DFT results

## In2TcTh6 [P-62m]
r2SCAN results
imaginary part of the interband dielectric function at 0.5 eV: 153
imaginary part of the interband dielectric function at 0.75 eV: 86
imaginary part of the interband dielectric function at 1 eV: 58
imaginary part of the interband dielectric function at 1.25 eV: 47
imaginary part of the interband dielectric function at 1.5 eV: 40
imaginary part of the interband dielectric function at 2 eV: 26